According to r2SCAN meta-GGA, LaScMg4 [F-43m, #216] has a volume-normalised absorption cross-section of a small spherical particle in water over 400–700 nm of 20 μm²/μm³ and a volume-normalised absorption cross-section of a small spherical particle in water over 700–1350 nm of 5.9 μm²/μm³.
According to r2SCAN meta-GGA, Sr<sub>2</sub>Au<sub>4</sub>InSi<sub>3</sub> [P-4m2, no. 115] has a volume-normalised absorption cross-section of a small spherical particle in water over 400–700 nm of 22 μm²/μm³ and a volume-normalised absorption cross-section of a small spherical particle in water over 700–1350 nm of 7.1 μm²/μm³.
According to r2SCAN meta-GGA, Pd<sub>5</sub>CuGa<sub>6</sub> [Cmmm, no. 65] has a volume-normalised absorption cross-section of a small spherical particle in water over 400–700 nm of 24 μm²/μm³ and a volume-normalised absorption cross-section of a small spherical particle in water over 700–1350 nm of 3.9 μm²/μm³.
At the r2SCAN meta-GGA level, Sc<sub>6</sub>GeAs<sub>3</sub>P<sub>2</sub> [C2/m, no. 12] shows a volume-normalised absorption cross-section of a small spherical particle in water over 400–700 nm of 14 μm²/μm³ and a volume-normalised absorption cross-section of a small spherical particle in water over 700–1350 nm of 7.6 μm²/μm³.
At the r2SCAN meta-GGA level, ScPd5P [P4/mmm] shows a volume-normalised absorption cross-section of a small spherical particle in water over 400–700 nm of 14 μm²/μm³ and a volume-normalised absorption cross-section of a small spherical particle in water over 700–1350 nm of 2.6 μm²/μm³.
At the r2SCAN meta-GGA level, Y<sub>3</sub>GeS<sub>2</sub> [Immm, no. 71] shows a volume-normalised absorption cross-section of a small spherical particle in water over 400–700 nm of 15 μm²/μm³ and a volume-normalised absorption cross-section of a small spherical particle in water over 700–1350 nm of 15 μm²/μm³.
According to r2SCAN meta-GGA, Ti2Ta4W [P-1] has a volume-normalised absorption cross-section of a small spherical particle in water over 400–700 nm of 16 μm²/μm³ and a volume-normalised absorption cross-section of a small spherical particle in water over 700–1350 nm of 4.4 μm²/μm³.
At the r2SCAN meta-GGA level, Pd<sub>7</sub>SnSi<sub>2</sub> [I4/mmm, no. 139] shows a volume-normalised absorption cross-section of a small spherical particle in water over 400–700 nm of 19 μm²/μm³ and a volume-normalised absorption cross-section of a small spherical particle in water over 700–1350 nm of 6.1 μm²/μm³.
At the r2SCAN meta-GGA level, Rh3Te2 [P21/m] shows a volume-normalised absorption cross-section of a small spherical particle in water over 400–700 nm of 17 μm²/μm³ and a volume-normalised absorption cross-section of a small spherical particle in water over 700–1350 nm of 3.9 μm²/μm³.
At the r2SCAN meta-GGA level, Ag<sub>2</sub>Au<sub>3</sub>Zn<sub>3</sub> [Immm, no. 71] shows a volume-normalised absorption cross-section of a small spherical particle in water over 400–700 nm of 22 μm²/μm³ and a volume-normalised absorption cross-section of a small spherical particle in water over 700–1350 nm of 1.2 μm²/μm³.
According to r2SCAN meta-GGA, Ca<sub>2</sub>MgZn<sub>4</sub>Ge<sub>3</sub> [P-4m2, no. 115] has a volume-normalised absorption cross-section of a small spherical particle in water over 400–700 nm of 10 μm²/μm³ and a volume-normalised absorption cross-section of a small spherical particle in water over 700–1350 nm of 5.7 μm²/μm³.
At the r2SCAN meta-GGA level, NiPdCuAl [F-43m, no. 216] shows a volume-normalised absorption cross-section of a small spherical particle in water over 400–700 nm of 24 μm²/μm³ and a volume-normalised absorption cross-section of a small spherical particle in water over 700–1350 nm of 6.0 μm²/μm³.
At the r2SCAN meta-GGA level, Sc<sub>3</sub>Ni<sub>8</sub>Ga [R3m, no. 160] shows a volume-normalised absorption cross-section of a small spherical particle in water over 400–700 nm of 16 μm²/μm³ and a volume-normalised absorption cross-section of a small spherical particle in water over 700–1350 nm of 3.8 μm²/μm³.
According to r2SCAN meta-GGA, Ba<sub>3</sub>Co<sub>4</sub>Si<sub>16</sub> [I4/mmm, no. 139] has a volume-normalised absorption cross-section of a small spherical particle in water over 400–700 nm of 13 μm²/μm³ and a volume-normalised absorption cross-section of a small spherical particle in water over 700–1350 nm of 5.6 μm²/μm³.
At the r2SCAN meta-GGA level, Pr6Pd13Cd4 [Im-3m] shows a volume-normalised absorption cross-section of a small spherical particle in water over 400–700 nm of 16 μm²/μm³ and a volume-normalised absorption cross-section of a small spherical particle in water over 700–1350 nm of 5.0 μm²/μm³.
According to r2SCAN meta-GGA, CaIn2Sn6 [C2/m] has a volume-normalised absorption cross-section of a small spherical particle in water over 400–700 nm of 7.4 μm²/μm³ and a volume-normalised absorption cross-section of a small spherical particle in water over 700–1350 nm of 1.9 μm²/μm³.
At the r2SCAN meta-GGA level, NbMo [Cmmm, no. 65] shows a volume-normalised absorption cross-section of a small spherical particle in water over 400–700 nm of 11 μm²/μm³ and a volume-normalised absorption cross-section of a small spherical particle in water over 700–1350 nm of 3.6 μm²/μm³.
At the r2SCAN meta-GGA level, Fe<sub>4</sub>RhPd [F-43m, no. 216] shows a volume-normalised absorption cross-section of a small spherical particle in water over 400–700 nm of 10 μm²/μm³ and a volume-normalised absorption cross-section of a small spherical particle in water over 700–1350 nm of 4.9 μm²/μm³.
According to r2SCAN meta-GGA, La<sub>3</sub>Ga<sub>2</sub>Ge<sub>3</sub> [Cmcm, no. 63] has a volume-normalised absorption cross-section of a small spherical particle in water over 400–700 nm of 12 μm²/μm³ and a volume-normalised absorption cross-section of a small spherical particle in water over 700–1350 nm of 5.1 μm²/μm³.
According to r2SCAN meta-GGA, ordered Hf<sub>1.5</sub>Zr<sub>0.5</sub>Ni [Cmcm, no. 63] has a volume-normalised absorption cross-section of a small spherical particle in water over 400–700 nm of 17 μm²/μm³ and a volume-normalised absorption cross-section of a small spherical particle in water over 700–1350 nm of 3.7 μm²/μm³.
According to r2SCAN meta-GGA, Ni4Ge3Si [P21/m] has a volume-normalised absorption cross-section of a small spherical particle in water over 400–700 nm of 14 μm²/μm³ and a volume-normalised absorption cross-section of a small spherical particle in water over 700–1350 nm of 5.9 μm²/μm³.
At the r2SCAN meta-GGA level, TaNbMo [Fmm2, no. 42] shows a volume-normalised absorption cross-section of a small spherical particle in water over 400–700 nm of 12 μm²/μm³ and a volume-normalised absorption cross-section of a small spherical particle in water over 700–1350 nm of 4.1 μm²/μm³.
At the r2SCAN meta-GGA level, Ca<sub>3</sub>YSn<sub>12</sub> [P4/mmm, no. 123] shows a volume-normalised absorption cross-section of a small spherical particle in water over 400–700 nm of 10 μm²/μm³ and a volume-normalised absorption cross-section of a small spherical particle in water over 700–1350 nm of 1.9 μm²/μm³.
According to r2SCAN meta-GGA, Ba<sub>2</sub>AuGe<sub>3</sub> [P-6m2, no. 187] has a volume-normalised absorption cross-section of a small spherical particle in water over 400–700 nm of 20 μm²/μm³ and a volume-normalised absorption cross-section of a small spherical particle in water over 700–1350 nm of 6.3 μm²/μm³.
According to r2SCAN meta-GGA, Y<sub>3</sub>ThRu<sub>4</sub> [R-3m, no. 166] has a volume-normalised absorption cross-section of a small spherical particle in water over 400–700 nm of 15 μm²/μm³ and a volume-normalised absorption cross-section of a small spherical particle in water over 700–1350 nm of 6.1 μm²/μm³.
According to r2SCAN meta-GGA, CaMgPt2Ge2 [P-3m1] has a volume-normalised absorption cross-section of a small spherical particle in water over 400–700 nm of 25 μm²/μm³ and a volume-normalised absorption cross-section of a small spherical particle in water over 700–1350 nm of 4.7 μm²/μm³.
At the r2SCAN meta-GGA level, Y<sub>3</sub>Mg<sub>3</sub>PtSi<sub>2</sub> [P-62m, no. 189] shows a volume-normalised absorption cross-section of a small spherical particle in water over 400–700 nm of 15 μm²/μm³ and a volume-normalised absorption cross-section of a small spherical particle in water over 700–1350 nm of 5.4 μm²/μm³.
According to r2SCAN meta-GGA, Mg6AgIn2 [C2/m] has a volume-normalised absorption cross-section of a small spherical particle in water over 400–700 nm of 6.7 μm²/μm³ and a volume-normalised absorption cross-section of a small spherical particle in water over 700–1350 nm of 1.8 μm²/μm³.
At the r2SCAN meta-GGA level, Ca<sub>3</sub>HfPt<sub>4</sub> [P4/mmm, no. 123] shows a volume-normalised absorption cross-section of a small spherical particle in water over 400–700 nm of 32 μm²/μm³ and a volume-normalised absorption cross-section of a small spherical particle in water over 700–1350 nm of 3.4 μm²/μm³.
According to r2SCAN meta-GGA, Ba<sub>4</sub>Cu<sub>3</sub>Ag [Pmm2, no. 25] has a volume-normalised absorption cross-section of a small spherical particle in water over 400–700 nm of 34 μm²/μm³ and a volume-normalised absorption cross-section of a small spherical particle in water over 700–1350 nm of 7.5 μm²/μm³.
According to r2SCAN meta-GGA, PdPtSb [P4/nmm, no. 129] has a volume-normalised absorption cross-section of a small spherical particle in water over 400–700 nm of 19 μm²/μm³ and a volume-normalised absorption cross-section of a small spherical particle in water over 700–1350 nm of 5.5 μm²/μm³.
According to r2SCAN meta-GGA, La<sub>2</sub>Cu<sub>3</sub>Ge<sub>5</sub> [Ibam, no. 72] has a volume-normalised absorption cross-section of a small spherical particle in water over 400–700 nm of 14 μm²/μm³ and a volume-normalised absorption cross-section of a small spherical particle in water over 700–1350 nm of 4.3 μm²/μm³.